Computed values

According to PBEsol, a perovskite cell of 8 SrTiO3 units with co-substitution of 1 Sr by Ba and 1 Ti by Hf (one quasi-random cell, stress-free, space group R3, pseudocubic axes a ≤ b ≤ c, single domain at 0 K and fixed strain) (remark: the same calculation in r2SCAN+rVV10 missed its lab check; the cell is polar, so this may be a frozen ferroelectric's response; omits the quantum motion that keeps real SrTiO3 non-polar) has a min. principal dielectric constant (static) of 63.7, a second-largest principal static dielectric constant of 101 and a max. principal static k-value of 101.

At the LDA level, a (110)-oriented SrTiO3/CaTiO3 perovskite superlattice (2 and 2 cation planes in turn, stress-free, space group P-1, pseudocubic axes a ≤ b, single domain at 0 K and fixed strain) (remark: the same calculation in r2SCAN+rVV10 missed its lab check; functionals disagree over twofold along one direction; omits the quantum motion that keeps real SrTiO3 non-polar) shows a min. principal dielectric constant (static) of 226, a second-largest principal static dielectric constant of 258 and a max. principal static k-value of 298.

At the PBEsol level, an anatase cell of 16 TiO2 units with 1 Dy and 1 Ta occupying Ti positions (lowest arrangement found, stress-free, space group P1, the ideal anatase cell's axes a ≤ b, single domain at 0 K and fixed strain) (remark: the same calculation in r2SCAN+rVV10 missed its lab check; the cell is polar, so this may be a frozen ferroelectric's response) shows a min. principal dielectric constant (static) of 27.2, a second-largest principal static dielectric constant of 57.6 and a max. principal static k-value of 66.1.

According to PBEsol, PbTiO3 perovskite ((111) film at 0% biaxial strain, space group Cm, pseudocubic axes a ≤ b ≤ c, single domain at 0 K and fixed strain) (remark: the same calculation in r2SCAN+rVV10 missed its lab check; the cell is polar, so this may be a frozen ferroelectric's response) has a min. principal dielectric constant (static) of 31.3, a second-largest principal static dielectric constant of 333 and a max. principal static k-value of 483.

According to r²SCAN+rVV10 with PBEsol's Born charges and ε∞, Ga-substituted BaZrO3 perovskite (2 Ga replacing Zr, 1 O vacancy, 8-f.u. cell) (lowest arrangement found, stress-free, space group Amm2, pseudocubic axes a ≤ b ≤ c, single domain at 0 K and fixed strain) (remark: this method missed its lab check; its symmetry isn't settled) has a min. principal dielectric constant (static) of 36.9, a second-largest principal static dielectric constant of 37.8 and a max. principal static k-value of 42.6.

At the PBEsol level, perovskite BaTiO3 with 1 Ga substituting for Ti and 1 H interstitial per 8 formula units (lowest arrangement found, stress-free, space group P1, pseudocubic axes a ≤ b ≤ c, single domain at 0 K and fixed strain) (remark: the same calculation in r2SCAN+rVV10 missed its lab check; the cell is polar, so this may be a frozen ferroelectric's response) shows a min. principal dielectric constant (static) of 32.5, a second-largest principal static dielectric constant of 49.8 and a max. principal static k-value of 197.